We ran transition-state theory on optB88-vdW//r2SCAN+rVV10 on the reaction MoOF4 → MoOF3* + F* at a full inhibitor layer of butanethiol (bound by BuSH → C4H9S* + ½ H2; 5.6 per nm²), less one molecule per cell, on clean TiN (100) facet (at a gas pressure of 10 Pa, in a 1.78 nm² simulation cell) (remark: not checked against measurements; from a constrained structure, not a true saddle; the adsorbed precursor is ionized, so this holds only at about one per cell; the inhibitors move aside, over an unknown barrier; the reference layer relaxed to a lower form; the top may be a constrained point on the way into the layer; with estimated vibrations) and found that its Arrhenius activation energy at 400 °C, relative to the adsorbed state is 0.11 eV, its log10(k/s⁻¹) from the adsorbed state at 400 °C is 11.4 and its log10 of the site-normalized forward reaction rate in s⁻¹ at 400 °C, treating the reaction as irreversible is 4.1.

We ran transition-state theory on optB88-vdW//r2SCAN+rVV10 on the reaction Ru(tmm)(CO)3 → Ru(tmm)(CO)2* + CO (Ru(tmm)(CO)3 = tricarbonyl(trimethylenemethane)ruthenium) on α-cristobalite SiO2(101) with 4.9 Si-H per nm² (1.63 nm² cell, gas at 10 Pa) (remark: r2SCAN+rVV10 missed its lab check on sticking probabilities; a higher saddle may lie on the way) and found that its Arrhenius activation energy at 250 °C, relative to the adsorbed state is 1.77 eV, its log10(k/s⁻¹) from the adsorbed state at 250 °C is -3.3 and its log10 γ (γ = reaction probability per collision) at 250 °C is -15.9.

We ran transition-state theory on HSE06-D3(BJ)//r2SCAN+rVV10 on the reaction O-H* + Ru(tmm)(CO)3 → O-Ru(CO)3(tmm·H)* (Ru(tmm)(CO)3 = tricarbonyl(trimethylenemethane)ruthenium) at a full inhibitor layer of acetylacetone (enol) (bound by Hacac + OH* → C5H7O2* + H2O; 2.8 per nm²), less one molecule per cell, on Cu2O(100) with 5.6 bridging OH per nm² (a model of copper's native oxide) (1.43 nm² cell, gas at 10 Pa) (remark: not checked against measurements; with estimated vibrations) and found that its Arrhenius activation energy at 250 °C, relative to the adsorbed state is 1.43 eV, its log10(k/s⁻¹) from the adsorbed state at 250 °C is -0.9, its log10 of the backward rate constant (s⁻¹) at 250 °C is 8.1 and its log10 of the site-normalized forward reaction rate in s⁻¹ at 250 °C, treating the reaction as irreversible is -8.5.

We ran transition-state theory on ωB97M-V//r2SCAN+rVV10 on the reaction [C2H5O]* + Ru(EtCp)2 → EtCp* + [C2H5O]Ru(EtCp) (Ru(EtCp)2 = bis(ethylcyclopentadienyl)ruthenium) at a full inhibitor layer of ethanol (bound by EtOH + OH* → C2H5O* + H2O; 5.9 per nm²) on amorphous HfO2 surface with an OH density of 6.7 nm⁻² (at a gas pressure of 10 Pa, in a 1.19 nm² simulation cell) (remark: not checked against measurements; an inhibitor lifts off the surface, over an unknown barrier; from a constrained structure, not a true saddle; one patch of a glass that a learned potential made; with estimated vibrations) and found that its Arrhenius activation energy at 250 °C, relative to the adsorbed state is 5.21 eV, its log10(k/s⁻¹) from the adsorbed state at 250 °C is -37.7 and its log10 γ (γ = reaction probability per collision) at 250 °C is -48.2.

We ran transition-state theory on ωB97M-V//r2SCAN+rVV10 on the reaction [C6H4N3]* + HfCp(NMe2)3 → NMe2* + [C6H4N3]Hf(C5H5)(NMe2)2 (HfCp(NMe2)3 = (cyclopentadienyl)tris(dimethylamido)hafnium) at a full inhibitor layer of benzotriazole (bound by benzotriazole + NH2* → C6H4N3* + NH3; 3.4 per nm²) on a-Si3N4 slab terminated by NH2 (4.3 nm⁻²) and NH (4.3 nm⁻²) (at a gas pressure of 10 Pa, in a 1.16 nm² simulation cell) (remark: not checked against measurements; from a constrained structure, not a true saddle; its edge-sharing tetrahedra may be unusually reactive; one patch of a glass that a learned potential made; the slab has a lower form; with estimated vibrations) and found that its Arrhenius activation energy at 250 °C, relative to the adsorbed state is 4.89 eV, its log10(k/s⁻¹) from the adsorbed state at 250 °C is -36.1 and its log10 γ (γ = reaction probability per collision) at 250 °C is -48.0.

We ran transition-state theory on ωB97M-V//r2SCAN+rVV10 on the reaction MoCl5 → MoCl4* + Cl* at a full inhibitor layer of bis(dimethylamino)dimethylsilane (bound by SiMe2(NMe2)2 + H* → SiC4H12N* + C2H7N; 2.3 per nm²), less one molecule per cell, on hydroxylated monoclinic ZrO2(-111), with 4.5 bridging OH per nm² (1.33 nm² cell, gas at 10 Pa) (remark: not checked against measurements; from a constrained structure, not a true saddle; with estimated vibrations) and found that its Arrhenius activation energy at 400 °C, relative to the adsorbed state is 1.08 eV, its log10(k/s⁻¹) from the adsorbed state at 400 °C is 5.5 and its log10 of the site-normalized forward reaction rate in s⁻¹ at 400 °C, treating the reaction as irreversible is 4.1.

We ran transition-state theory on rev-vdW-DF2//r2SCAN+rVV10 on the reaction Ru(C6H6)(chd) → Ru(C6H6)* + chd (Ru(C6H6)(chd) = (benzene)(1,3-cyclohexadiene)ruthenium) on 2×1-reconstructed Si(100) with both atoms of each dimer terminated by one H apiece (at a gas pressure of 10 Pa, in a 1.18 nm² simulation cell) (remark: this method missed its lab check on sticking probabilities; a lower path may exist; from a constrained structure, not a true saddle; the products lie above the transition state; with estimated vibrations) and found that its Arrhenius activation energy at 250 °C, relative to the adsorbed state is 1.54 eV, its log10(k/s⁻¹) from the adsorbed state at 250 °C is -2.1 and its log10 γ (γ = reaction probability per collision) at 250 °C is -15.1.

We ran transition-state theory on optB88-vdW//r2SCAN+rVV10 on the reaction WCl5 → WCl3* + Cl* + Cl* (in which further bonds part too) on bare Ru(0001) (1.01 nm² cell, gas at 10 Pa) (remark: r2SCAN+rVV10 missed its lab check on sticking probabilities) and found that its Arrhenius activation energy at 250 °C, relative to the adsorbed state is 0.17 eV, its log10(k/s⁻¹) from the adsorbed state at 250 °C is 11.1 and its log10 γ (γ = reaction probability per collision) at 250 °C is 0.0.

When the reaction [C4H7O2]* + Mo(CO)6 → [C4H7O2]Mo(CO)5* + CO at a full inhibitor layer of butanoic acid (bound by nPrCOOH + OH* → C4H7O2* + H2O; 4.5 per nm²), less one molecule per cell, on amorphous Al2O3 surface with an OH density of 7.2 nm⁻² (at a gas pressure of 10 Pa, in a 1.11 nm² simulation cell) is calculated with transition-state theory on rev-vdW-DF2//r2SCAN+rVV10 (remark: not checked against measurements; an unconfirmed saddle; one patch of a glass that a learned potential made; the reference layer relaxed to a lower form; the slab has a lower form; with estimated vibrations), the Arrhenius activation energy at 250 °C, relative to the adsorbed state is 1.62 eV, the log10(k/s⁻¹) from the adsorbed state at 250 °C is -4.2, the log10 of the backward rate constant (s⁻¹) at 250 °C is 8.9 and the log10 γ (γ = reaction probability per collision) at 250 °C is -15.4.

When the reaction MoCl5 → MoCl4* + Cl* at a full inhibitor layer of trimethoxy(propyl)silane (bound by Si(nPr)(OMe)3 → SiC5H13O2* + CH3O*; 1.3 per nm²), less one molecule per cell, on clean C54-TiSi2(001) surface (at a gas pressure of 10 Pa, in a 1.57 nm² simulation cell) is calculated with transition-state theory on r2SCAN+rVV10 (remark: not checked against measurements; from a constrained structure, not a true saddle; the slab has a lower form; with estimated vibrations), the Arrhenius activation energy at 400 °C, relative to the adsorbed state is 0.17 eV, the log10 of the attempt frequency for reaction from the adsorbed state in s⁻¹ at 400 °C is 13.2, the log10(k/s⁻¹) from the adsorbed state at 400 °C is 11.9, the log10 of the backward rate constant (s⁻¹) at 400 °C is 9.5 and the log10 of the site-normalized forward reaction rate in s⁻¹ at 400 °C, treating the reaction as irreversible is 4.1.

We ran transition-state theory on rev-vdW-DF2//r2SCAN+rVV10 on the reaction CoCp2 → C10H9Co* + H* (by C-H scission; CoCp2 = bis(cyclopentadienyl)cobalt) at a full inhibitor layer of aniline (bound by aniline → C6H6N* + ½ H2; 5.4 per nm²), less one molecule per cell, on clean (111) facet of Cu (at a gas pressure of 10 Pa, in a 1.48 nm² simulation cell) (remark: not checked against measurements; a higher saddle may lie on the way; an unconfirmed saddle; with estimated vibrations) and found that its Arrhenius activation energy at 250 °C, relative to the adsorbed state is 3.67 eV, its log10(k/s⁻¹) from the adsorbed state at 250 °C is -24.1, its log10 of the backward rate constant (s⁻¹) at 250 °C is 9.1 and its log10 γ (γ = reaction probability per collision) at 250 °C is -34.3.

When the reaction Hf(NMe2)4 → C8H23HfN4* + H* (by C-H scission; Hf(NMe2)4 = tetrakis(dimethylamido)hafnium) at a full inhibitor layer of pyridine (bound by pyridine → C5H4N* + ½ H2; 4.7 per nm²) on bare W(110) (1.48 nm² cell, gas at 10 Pa) is calculated with transition-state theory on r2SCAN+rVV10 (remark: not checked against measurements; the inhibitors move aside, over an unknown barrier; with estimated vibrations), the Arrhenius activation energy at 250 °C, relative to the adsorbed state is 1.98 eV, the log10 of the attempt frequency for reaction from the adsorbed state in s⁻¹ at 250 °C is 8.5, the log10(k/s⁻¹) from the adsorbed state at 250 °C is -10.5, the log10 of the backward rate constant (s⁻¹) at 250 °C is 5.3 and the log10 γ (γ = reaction probability per collision) at 250 °C is -24.1.